| formula | system | theory | remark | result |
|---|---|---|---|---|
| interfacial Si at coincident Cu(111)/w-AlN(0001) (Al-terminated) | 0.72 nm² of interface per solute atom, surface cell ratio 13:9, relative rotation 13.9°, residual AlN strain -2.2% / -2.2% | DFT (PBEsol) | the same calculation in r2SCAN missed its lab check; an idealized interface, with no sites tried inside the AlN; the conductor would break within itself first; includes a transfer of charge that parted faces wouldn't have | Rice-Wang change in work of separation per solute atom, solute on the AlN fracture surface (negative if embrittling) 0.23 eV |
| Cu substituting for Si at the coincidence interface of Pnma NiSi(010) with Ta-terminated WC-type TaN(0001) | 1.42 nm² of interface per solute atom, surface cell ratio 5:19, relative rotation 7.4°, residual TaN strain 3.5% / -3% | RPBE | the same calculation in r2SCAN missed its lab check; an idealized interface, with no sites tried inside the TaN; the conductor would break within itself first | Rice-Wang change in work of separation per solute atom, solute on the NiSi fracture surface (negative if embrittling) -0.41 eV |
| In at the Rh/β-Si$_3$N$_4$ coincidence phase boundary, (111) plane of Rh against (0001) plane of β-Si$_3$N$_4$ | 1.56 nm² of interface per solute atom, surface cell ratio 25:3, relative rotation 30°, residual Si$_3$N$_4$ strain 2% / 2% | r2SCAN meta-GGA | this method missed its lab check; an idealized interface, with no sites tried inside the Si3N4; the host has moments that may be an artifact; may not be fully relaxed; the fracture surfaces are metastable; includes a transfer of charge that parted faces wouldn't have | Rice-Wang change in work of separation per solute atom, solute on the Si$_3$N$_4$ fracture surface (negative if embrittling) 0.83 eV; solute effect on work of separation, ΔW$_{sep}$ per unit area, solute on the Si$_3$N$_4$ cleavage surface 0.09 J/m2 |
| Si at the Ir(111)/TiN(001) coincidence interface | 1.02 nm² of interface per solute atom, surface cell ratio 16:11, relative rotation 4.3°, residual TiN strain 3.6% / 0.3% | DFT (PBEsol) | the same calculation in r2SCAN missed its lab check; an idealized interface, with no sites tried inside the TiN | ΔW$_{sep}$ per solute atom (Rice-Wang), solute on the Ir fracture surface, negative for embrittlement -0.25 eV |
| hcp Ru (21$\bar{3}$1) twin boundary, Cl segregant | 1 solute atom per 0.93 nm² | r2SCAN meta-GGA | only its sign was checked against measurements; the host has moments that may be an artifact | free-surface minus interface segregation energy per solute atom (Rice-Wang, negative = embrittling), with the solute at its as-cleaved surface site -3.73 eV; areal change in separation energy caused by the solute, with no solute rearrangement to other sites on the fracture surface -0.64 J/m2 |
| interstitial O in the coincidence interface between N-terminated WC-type TaN(0001) and Si-terminated CoSi$_2$(111) | 0.86 nm² of interface per solute atom, surface cell ratio 7:12, relative rotation 10.9°, residual TaN strain -2.2% / -2.2% | RPBE | the same calculation in r2SCAN missed its lab check; an idealized interface, with no sites tried inside the TaN; a lower structure may exist; the clean interface may be only metastable; the fracture surfaces are metastable; a lower, rearranged form isn't counted; the conductor would break within itself first | Rice-Wang change in work of separation per solute atom, solute on the TaN fracture surface (negative if embrittling) -0.97 eV |
| lithium solute at the Σ3[1$\bar{1}$0](111) symmetrical tilt grain boundary in body-centered cubic molybdenum | 1 solute atom per 0.69 nm² | DFT (PBEsol) | only its sign in r2SCAN was checked against measurements | Rice-Wang ΔW$_{sep}$ per solute, most favorable free-surface site on either side of the fracture (< 0 embrittling) -1.62 eV |
| B impurity at a Σ19 [1$\bar{1}$0](331) symmetric tilt GB in fcc Cu | 1 solute atom per 1.11 nm² | RPBE | only its sign in r2SCAN was checked against measurements | Rice-Wang ΔW$_{sep}$ per solute, most favorable free-surface site on either side of the fracture (< 0 embrittling) 0.88 eV |